| formula | space group | case | method | result |
|---|---|---|---|---|
| CdAs2 | I4122 | Ru substituting for Cd, 1 in 8 | PBEsol+DMFT | largest lasting moment of a d shell in the paramagnet 1.452 μB; largest instantaneous moment of a d shell 1.898 μB |
| gamma titanium aluminide | - | - | PBEsol+DMFT | largest lasting moment of a d shell in the paramagnet 0.306 μB; largest instantaneous moment of a d shell 1.659 μB |
| Sc2CoAs | Amm2 | - | PBEsol+DMFT | largest lasting moment of a d shell in the paramagnet 0.262 μB; largest instantaneous moment of a d shell 1.443 μB; mass enhancement of the quasiparticles 1.348 |
| LiTl₂TiCl₆ (lithium thallium titanium chloride) | No. 148 | - | PBEsol+DMFT | largest lasting moment of a d shell in the paramagnet 0.997 μB; largest instantaneous moment of a d shell 1.387 μB |